ScGaAl2N4 in Cm by AM05 -> calculated smallest direct gap 3.231 eV
cubic MgSrBaTeO6 in F-43m, #216 by PBE+D3(BJ) -> mean electron effective mass 0.32 m_e
rhombohedral CdPbTe2 in R-3m, #166 by MS2 -> calculated band gap 0.00 eV
Au2Ag3In5Sn2 in Cm, +2% biaxial strain in the (001) plane, other dimensions held by vdW-DF-C09 -> density of states within about 0.4 eV of the Fermi level 0.370 states/eV per atom
trigonal HgCd2S2Se in P3m1, #156 by PBE+D3(BJ) (remark: doubtful: the gap is so narrow that the bands may be inverted) -> hole mass (harmonic mean over directions) 0.094 m_e
monoclinic ordered InGa0.5Al0.5O3 in Cm, #8 by MACE-MPA-0+D3(BJ) (machine-learned potential) -> formation energy -2.12 eV/atom
orthorhombic PNbO4 in Cmmm, #65 by r²SCAN -> formation energy -2.17 eV/atom
cubic perovskite BaMoO3 in Pm-3m, -1% biaxial strain in the (110) plane by vdW-DF-C09 (remark: doubtful: the k-mesh, or the interpolation on it, may be too coarse) -> density of states within about 0.2 eV of the Fermi level 0.369 states/eV per atom
cinnabar-type CdTe in P3_221, #154, using the HgTe cell parameters by PBE -> bulk modulus 32 GPa; vs experimental value: unstrained CdTe (cubic ZnS type, F-43m): bulk modulus 42 GPa (mean cation polyhedral modulus, equals crystal's by symmetry)
CrNaO2 in R-3m, at 10 GPa by vdW-DF-cx -> largest spin moment on one atom 2.794 μB
B1 SrS by GW (G0W0@PBE) -> calculated smallest direct gap 4.533 eV; vs experimental value: smallest direct gap 4.83 eV (NaCl structure, 2 K, at X)
monoclinic TaAlO4 in C2/m, #12 by PBE0@PBE -> calculated smallest direct gap 7.032 eV